Simulation summary

LDA+U predicts that VB2F8 (No. 12) has a magnetization M of 0.27 μB/atom.